First-principles data

1. In0.875Al0.125As0.4375Sb0.5625/Ga0.6875In0.3125Sb interface on a (110) Ga0.6875In0.3125Sb substrate: HSE06 with spin–orbit coupling conduction-band offset (second layer minus the first layer) 0.267 eV, valence-band offset (first layer minus the second layer) -0.230 eV, calculated band gap Eg of the first layer 0.248 eV, calculated band gap Eg of the second layer 0.285 eV
2. Al0.125Ga0.875As0.25P0.75/Al0.5Ga0.5P on GaP(001): HSE06 with spin–orbit coupling conduction-band offset (second layer minus the first layer) -0.224 eV, valence-band offset (first layer minus the second layer) 0.432 eV, calculated band gap Eg of the first layer 2.00 eV, calculated band gap Eg of the second layer 2.21 eV
3. Zn0.25Mg0.75S0.4375Te0.5625/Hg0.125Zn0.875Se0.1875Te0.8125 interface on a (001) ZnTe substrate: HSE06 with spin–orbit coupling conduction-band offset (second layer minus the first layer) -0.337 eV, valence-band offset (first layer minus the second layer) -0.717 eV, calculated band gap Eg of the first layer 2.54 eV, calculated band gap Eg of the second layer 1.49 eV
4. Zn0.625Cd0.375S0.5625Se0.4375/AlP0.0625As0.9375 interface on a (110) GaAs substrate: HSE06 with spin–orbit coupling (remark: this method failed a lab check: barrier for electrons) conduction-band offset (second layer minus the first layer) 0.454 eV
5. MgSe0.4375S0.5625/ZnSe interface on a (001) ZnSe substrate: HSE06 with spin–orbit coupling conduction-band offset (second layer minus the first layer) -0.451 eV, valence-band offset (first layer minus the second layer) -1.07 eV, calculated band gap Eg of the first layer 3.84 eV, calculated band gap Eg of the second layer 2.32 eV
6. CdSe/Zn0.1875Cd0.8125Se on Zn0.125Cd0.875Se(001): HSE06 with spin–orbit coupling conduction-band offset (second layer minus the first layer) 0.0798 eV, valence-band offset (first layer minus the second layer) 0.0240 eV, calculated band gap Eg of the first layer 1.37 eV, calculated band gap Eg of the second layer 1.48 eV
7. Ga0.875In0.125P/In0.25Al0.375Ga0.375P interface on a (001) Al0.375Ga0.625P substrate: HSE06 with spin–orbit coupling conduction-band offset (second layer minus the first layer) -0.246 eV, valence-band offset (first layer minus the second layer) 0.148 eV, calculated band gap Eg of the first layer 2.13 eV, calculated band gap Eg of the second layer 2.03 eV
8. Ga0.25Al0.75As/Ga0.75Al0.25As interface on a (001) AlAs substrate: HSE06 with spin–orbit coupling conduction-band offset (second layer minus the first layer) -0.0752 eV, valence-band offset (first layer minus the second layer) -0.298 eV, calculated band gap Eg of the first layer 1.97 eV, calculated band gap Eg of the second layer 1.60 eV